Simulation summary

[GGA-PBEsol] MoMn2Si (Fm-3m), neutral Si vacancy, 32-atom cell, from the pure elements: E_form = 4.40 eV
[LDA] Ni3CoSi8 (Pm-3m), neutral silicon-on-nickel antisite defect, 24-atom cell, from the pure elements: E_form = 3.44 eV
[GGA-PBEsol] Li2TaNbO6 (R3), neutral Nb vacancy, 40-atom cell, from the pure elements: E_form = 17.84 eV
[PET-MAD-S 1.6 (machine-learned potential)] SnGeSe4, neutral Sn vacancy in a sheet, 36-atom cell, from the pure elements: E_form = 4.27 eV
[GGA-PBEsol] Ruddlesden–Popper Ir2Sr3O7 (Ccce), neutral hydrogen at an interstitial site, 48-atom cell, from the pure elements: E_form = 0.16 eV
[MACE-MPA-0 (machine-learned potential)] titanium dioxide-II, neutral titanium vacancy, 24-atom cell, O-rich: E_form = 4.77 eV
[LDA] Zr3Hf3C2N2 (P1), neutral native nitrogen interstitial, 30-atom cell, from the pure elements (remark: doubtful): E_form = -4.23 eV
[WC] SbIn2As3 (P-6m2), neutral antimony vacancy, 24-atom cell, from the pure elements (remark: doubtful: it includes the strain energy of another functional's geometry): E_form = 1.19 eV
[GGA-PBEsol] Al2PAs (P3m1), neutral P-on-Al antisite (site 3 of 6), 48-atom cell, from the pure elements: E_form = 2.43 eV
[PET-OMat-S (machine-learned potential)] Nb2TaN3 (P-62m), neutral niobium-on-tantalum antisite defect, 36-atom cell, from the pure elements: E_form = 0.12 eV
[r²SCAN] chalcopyrite BeSiN2 (I-42d), neutral H interstitial, 32-atom cell, from the pure elements: E_form = 3.63 eV
[GGA-PBEsol] RhPt (R-3m), neutral Pt vacancy, 32-atom cell, Rh-rich: E_form = 1.47 eV
[vdW-DF-cx] InBi2SbTe6 (Cm), neutral tellurium vacancy (site 1 of 6), 30-atom cell, from the pure elements (remark: doubtful: it includes the strain energy of another functional's geometry): E_form = 1.58 eV
[r²SCAN] rubidium hexafluoroarsenate (R-3), neutral fluorine vacancy, 24-atom cell, from the pure elements: E_form = 4.27 eV
[PET-OMAD-S (machine-learned potential)] TaSiAs (P4/nmm), neutral arsenic-on-silicon antisite defect, 24-atom cell, from the pure elements: E_form = 0.74 eV
[r²SCAN] C15 Ir2Y (Fd-3m), neutral iridium vacancy, 24-atom cell, Ir-rich: E_form = 2.42 eV